Simulation summary

FeCoPt2 [Cm], neutral Pt vacancy (next to 4 Co, 3 Fe and 5 Pt), 36-atom cell, from the pure elements by MACE-MPA-0 (machine-learned potential) -> formation energy E_f 1.92 eV
Sn₂Ge₅C [Pm, No. 6], neutral interstitial C (Cᵢ), 32-atom cell, from the pure elements by vdW-DF2 (remark: doubtful: it includes the strain energy of another functional's geometry) -> formation energy E_f 1.96 eV
Zr₈CN₇ [P4/mmm, No. 123], neutral N vacancy (V_N) (site 3 of 4), 32-atom cell, from the pure elements by r2SCAN+SOC (remark: doubtful: it includes the strain energy of another functional's geometry) -> formation energy E_f 3.72 eV
Al₄Ga₂N₃As₃ [P3m1, No. 156], neutral N vacancy (V_N) (next to 4 Al), 36-atom cell, from the pure elements by optB88-vdW (remark: doubtful: it includes the strain energy of another functional's geometry) -> formation energy E_f 3.43 eV
FePd7 [Fm-3m], neutral Pd vacancy (next to 12 Pd), 32-atom cell, Fe-rich by HSE06 (remark: doubtful: it includes the strain energy of another functional's geometry) -> formation energy E_f 1.23 eV
TiRhP (titanium rhodium phosphide) [P31m, No. 157], neutral Ti vacancy (V_Ti), 27-atom cell, from the pure elements by HSE06 (remark: doubtful: it includes the strain energy of another functional's geometry) -> formation energy E_f 3.24 eV
Ru₅CuAl₆ intermetallic [Immm, No. 71], neutral N interstitial (Nᵢ), 24-atom cell, from the pure elements by r2SCAN+rVV10 -> formation energy E_f 1.02 eV
Mg₃Pd₄Al₂ intermetallic [P-3m1, No. 164], neutral Mg antisite on the Al site (Mg_Al), 36-atom cell, from the pure elements by r²SCAN -> formation energy E_f 0.41 eV
ThCdNAs [R-3m], neutral Cd-on-Th antisite, 32-atom cell, from the pure elements by r2SCAN+rVV10 -> formation energy E_f 7.61 eV
Tl₂Cr₂PbO₈ (thallium chromium lead oxide) [R-3m, No. 166], neutral Cr vacancy (V_Cr), 26-atom cell, from the pure elements by r²SCAN (remark: doubtful) -> formation energy E_f 11.01 eV
CaMg₆Y intermetallic [P4/mmm, No. 123], neutral Y antisite on the Ca site (Y_Ca), 32-atom cell, from the pure elements by PBEsol -> formation energy E_f -0.08 eV
Hf₂Pd₉Bi intermetallic [P4/mmm, No. 123], neutral Hf antisite on the Pd site (Hf_Pd) (site 2 of 4), 24-atom cell, from the pure elements by PBEsol -> formation energy E_f 2.28 eV
Y₄Cu₂ZnGa intermetallic [R-3m, No. 166], neutral Y vacancy (V_Y) (next to 4 Cu, 3 Ga and 1 Zn), 32-atom cell, from the pure elements by r²SCAN (remark: doubtful) -> formation energy E_f 2.27 eV
PdNiAuIn₂ intermetallic [P3m1, No. 156], neutral Au antisite on the Ni site (Au_Ni) (next to 1 Au, 7 In and 3 Ni), 30-atom cell, from the pure elements by r2SCAN+rVV10 -> formation energy E_f -0.18 eV
Mg₉In₂Sn intermetallic [P4/mmm, No. 123], neutral N interstitial (Nᵢ), 24-atom cell, from the pure elements by r²SCAN (remark: doubtful) -> formation energy E_f -2.00 eV
Sb₄S₃Se₃ [P2₁/m, No. 11], neutral Sb vacancy (V_Sb) (next to 3 S and 3 Se), 40-atom cell, from the pure elements by SevenNet-l3i5+D3(BJ) (machine-learned potential) -> formation energy E_f 1.70 eV
TaAl intermetallic [P6₃/mmc, No. 194], neutral Ta vacancy (V_Ta), 36-atom cell, Ta-rich by SCAN+rVV10 (remark: doubtful: it includes the strain energy of another functional's geometry) -> formation energy E_f 3.49 eV
Ga₂InN₂As [P3m1, No. 156], neutral N antisite on the As site (N_As) (site 1 of 2), 48-atom cell, from the pure elements by PBEsol -> formation energy E_f -0.92 eV
AgCuF₆ (silver copper fluoride) [P312, No. 149], neutral F vacancy (V_F), 24-atom cell, from the pure elements by N12 (remark: doubtful: it includes the strain energy of another functional's geometry) -> formation energy E_f 1.10 eV
LaTi₂Ir₂ intermetallic [I4/mmm, No. 139], neutral interstitial Ti (Tiᵢ), 25-atom cell, from the pure elements by PBEsol -> formation energy E_f 1.84 eV
La2Zn4Al3Si [P-4m2], neutral Si vacancy, 40-atom cell, from the pure elements by PET-MAD-S 1.6 (machine-learned potential) -> formation energy E_f 0.96 eV
Ge₃Si₂C [P3m1, No. 156], neutral Ge antisite on the C site (Ge_C), 54-atom cell, from the pure elements by SevenNet-0 (machine-learned potential) -> formation energy E_f -1.79 eV
BaMgAuZn intermetallic [R3m, No. 160], neutral Au vacancy (V_Au), 32-atom cell, from the pure elements by PBEsol -> formation energy E_f 1.79 eV
TeBr₄ (tellurium(IV) bromide) [C2/c, No. 15], neutral Br vacancy (V_Br) (1-fold site), 30-atom cell, Te-rich by PET-OMat-S+D3(BJ) (machine-learned potential) -> formation energy E_f 0.70 eV
CrIrPt₂ intermetallic [P4/mmm, No. 123], neutral C interstitial (Cᵢ), 32-atom cell, from the pure elements by MACE-MPA-0 (machine-learned potential) -> formation energy E_f 1.40 eV
Ga₃N₂P [P3m1, No. 156], neutral Ga vacancy (V_Ga) (next to 3 N), 24-atom cell, from the pure elements by PBEsol -> formation energy E_f 4.21 eV
Al₂In₂PSb₃ [P-4m2, No. 115], neutral Al antisite on the P site (Al_P), 32-atom cell, from the pure elements by HSE06 (remark: doubtful: it includes the strain energy of another functional's geometry) -> formation energy E_f 2.51 eV
CaC₄O₄ (calcium squarate) [I4₁/amd, No. 141], neutral O vacancy (V_O), 36-atom cell, from the pure elements by vdW-DF (remark: doubtful: it includes the strain energy of another functional's geometry) -> formation energy E_f 3.98 eV
Cd₂HgZn₃S₆ (cadmium mercury zinc sulfide) [P3m1, No. 156], neutral Cd vacancy (V_Cd) (site 1 of 2), 36-atom cell, from the pure elements by BEEF-vdW (remark: doubtful: it includes the strain energy of another functional's geometry) -> formation energy E_f 3.17 eV
CaAuBi [R-3m], neutral Bi vacancy, 24-atom cell, from the pure elements by BLYP (remark: doubtful: it includes the strain energy of another functional's geometry) -> formation energy E_f 0.76 eV
LaRh₂ZnSi (lanthanum rhodium zinc silicide) [P4/nmm, No. 129], neutral H interstitial (Hᵢ), 30-atom cell, from the pure elements by AM05 (remark: doubtful: it includes the strain energy of another functional's geometry) -> formation energy E_f -0.02 eV
Cd₃InAlO₆ (cadmium indium aluminum oxide) [R3m, No. 160], neutral O vacancy (V_O) (site 3 of 6), 33-atom cell, from the pure elements by r²SCAN -> formation energy E_f 2.69 eV